First-principles data

PET-OMAD-S+D3(BJ) (machine-learned potential) gives WMoSTe3 [Pmn21] a shear modulus (Hill average) of 44.95 GPa, a Young's modulus (Hill average) of 110.6 GPa, a highest zone-centre vibration of the computed cell of 391.9 cm⁻¹ and a Poisson's ratio (Hill average) of 0.230. MACE-MPA-0 (machine-learned potential) predicts that CoCuAl2 [Cmme] has a shear modulus (Hill average) of 81.86 GPa and a Young's modulus (Hill average) of 208.4 GPa. MS2 predicts that ScInN$_2$ [P4/mmm, tetragonal] has a shear modulus (Hill average) of 124.4 GPa, a Young's modulus (Hill average) of 307.7 GPa, an energy of mixing from InN and ScN in the Fm-3m structure of 54.72 meV/atom, a Poisson's ratio (Hill average) of 0.237, a longitudinal speed of sound in a polycrystal of 7.471 km/s and a transverse speed of sound in a polycrystal of 4.386 km/s. PET-OMat-S (machine-learned potential) gives Al$_5$AsSb$_4$ [R3m, rhombohedral] a shear modulus (Hill average) of 29.22 GPa, a Young's modulus (Hill average) of 73.66 GPa, an elastic constant C11 of 94.52 GPa, an elastic constant C12 of 31.81 GPa, an elastic constant C13 of 26.02 GPa and an elastic constant C33 of 104.5 GPa.